With RPBE, we obtain for an individual Ru ad-atom on Ru(0001) whose topmost layer has one in four atoms replaced by Sb (remark: not checked against measurements; functionals disagree on its spin; the added element's arrangement is assumed) a hopping diffusion barrier in the easiest direction of 0.587 eV and a barrier for exchange with a surface atom of 0.651 eV.
With PBEsol, we obtain for a single fluorine atom on the (110) face of tungsten (remark: the same calculation in r2SCAN+rVV10 missed its lab check on barriers) a hopping diffusion barrier in the easiest direction of 0.055 eV and a hopping diffusion barrier in the second easiest direction of 0.153 eV.
Calculations on a single Ir adatom on Mo(110) under 1.5% of biaxial tension with r2SCAN+rVV10 (remark: not checked against measurements) yield a hopping diffusion barrier in the easiest direction of 0.776 eV.
With HSE06//r2SCAN+rVV10, we obtain for one Ti atom adsorbed on clean p(2×2)-reconstructed Si(100) with asymmetric dimers (remark: the same calculation in r2SCAN+rVV10 missed its lab check on barriers; assumes that the spin changes freely along the path) a hopping diffusion barrier in the easiest direction of 1.000 eV.
Calculations on a single Ru adatom on Cu(100) with a quarter monolayer of S with PBEsol (remark: not checked against measurements; functionals disagree on its spin; the added element's arrangement is assumed) yield a hopping diffusion barrier in the easiest direction of 1.565 eV.
Calculations on a single Cu adatom on Ta(110) with W in a quarter of its top layer with r2SCAN+rVV10 (remark: not checked against measurements; the added element's arrangement is assumed) yield a hopping diffusion barrier in the easiest direction of 0.510 eV.
With RPBE, we obtain for a single Ru atom adsorbed on the Co(0001) surface at 1/4 ML O coverage (remark: not checked against measurements; functionals disagree on its spin; the added element's arrangement is assumed) a hopping diffusion barrier in the easiest direction of 0.236 eV.
With PBEsol, we obtain for a lone Cu adatom on 1.5% biaxially compressed Ir(111) (remark: not checked against measurements) a hopping diffusion barrier in the easiest direction of 0.155 eV.